N12 run on K2O (space group P42/mnm) (remark: without LO-TO splitting) finished: top zone-centre optical mode = 274 cm^-1
rMS-RPBEl run on MoN₂Ta (space group Pmn2₁) finished: mean atomic volume = 12 Å3/atom
DFT (PBEsol) run on AgAs₂Sc₃Se₂ (space group P4̄m2) finished: compression modulus = 56 GPa
HISS run on Ba2PbSrO4 (space group Cmmm) finished: mean atomic volume = 19 Å3/atom
DFT (PBEsol) run on Cu₃Ti₅ (space group P4̄m2) (remark: without LO-TO splitting) finished: top zone-centre optical mode = 286 cm^-1
LAK run on WC-type zirconium monotelluride, ε_[112̄0] = +1.5%, uniaxial finished: density of states within about 0.2 eV of the Fermi energy = 0.144 states/eV per atom, strain energy per atom = 1.348 meV atom⁻¹, uniaxial stress σ (positive in tension) = 1.246 GPa
DFT-LDA run on AuHf₂Pt (space group Cmmm) (remark: doubtful: it includes the strain energy of another functional's geometry) finished: heat of formation = -0.7 eV atom⁻¹
HSE06 hybrid DFT run on CaF₆LuNa (space group P3) finished: calculated band-gap energy = 9.8 eV
DFT (PBEsol) run on MgTe₃Zn₂ (space group P3̄m1) finished: mean atomic volume = 24 Å3/atom
MACE-MPA-0 (machine-learned potential) run on PbSSeSn (space group P2/m) (remark: without LO-TO splitting) finished: top zone-centre optical mode = 196 cm^-1
PET-OMAD-S (machine-learned potential) run on Cl₆InNa₃ (space group R3̄) finished: heat of formation = -1.6 eV atom⁻¹
HSE06 hybrid DFT run on PdRuTi₄ (space group P4/mmm) finished: C44 = 92.99 GPa, Poisson's ratio from the Hill-averaged bulk and shear moduli = 0.277, polycrystalline longitudinal sound velocity = 6.354 km/s, vt (polycrystal) = 3.529 km/s, ΘD (elastic) = 470.4 K
DFT (PBEsol) run on AgGa₂SnSr (space group Imm2) finished: mean atomic volume = 23 Å3/atom
DFT (PBEsol) run on Hg₂MgTe₃ (space group P3m1) finished: lowest ω_opt(Γ) (< 0 if imaginary) = 19.90 cm^-1, average κL at 300 K = 1.710 W m⁻¹ K⁻¹, phonon thermal conductivity κph in the plane normal to c at 300 K = 1.908 W m⁻¹ K⁻¹, isotopically pure lattice thermal conductivity κ_pure at 300 K, averaged over x, y and z = 1.719 W m⁻¹ K⁻¹
r2SCAN meta-GGA run on rhombohedral BaTiO3 (space group R3m) finished: lowest ω_opt(Γ) (< 0 if imaginary) = 170.3 cm^-1
r²SCAN+SOC run on HfRu₃TaTi (space group P3m1), fixed TiTaNbRu₃ cell finished: density of states within about 0.2 eV of the Fermi energy = 0.538 states/eV per atom
DFT (PBEsol) run on AgAlCuS₄Sc (space group I4̄) finished: harmonic mean of the directional hole effective masses = 1.223 m_0, G_VRH = 14.06 GPa, aggregate Young's modulus Y (VRH) = 39.79 GPa, highest phonon frequency at q = 0 for the cell used in the calculation = 418.9 cm^-1, alloy formation enthalpy from the I4̄2m parent compounds AgCuAl₂S₄ and AgCuSc₂S₄ = -6.441 meV atom⁻¹, Poisson's ratio from the Hill-averaged bulk and shear moduli = 0.415
TASK run on S₃Se₃Ti₂V (space group P3m1) finished: density of states within about 0.2 eV of the Fermi energy = 0.270 states/eV per atom, degree of spin polarisation around EF = 55.14 %, largest atomic spin magnetic moment = 1.639 μB
HSE06 hybrid DFT run on Pb₃S₄Sn (space group Amm2), +1.6% biaxial strain in (001), no Poisson relaxation finished: calculated Eg^dir = 1.542 eV
r²SCAN+D3(BJ) run on NbSSe₃Sn (space group P3m1) finished: lowest ω_opt(Γ) (< 0 if imaginary) = -33.71 cm^-1
r2SCAN meta-GGA run on Ni₂Ta₂Y (space group I4/mmm) finished: lattice parameter a = 4.100 angstrom, c = 10.67 angstrom, mass per unit volume = 10.52 g/cm3, mean nearest-neighbour (NN) spacing = 2.570 angstrom
MS-PBEl run on Ba₂OS₃Sn (space group Immm) finished: mean atomic volume = 25 Å3/atom
HSE06 hybrid DFT run on AgH₆InRu (space group P312) finished: lowest ω_opt(Γ) (< 0 if imaginary) = 49.26 cm^-1
r2SCAN meta-GGA run on Ba₃CdO₈Sn₂ (space group Pm) finished: effective mass of electrons = 0.36 m_0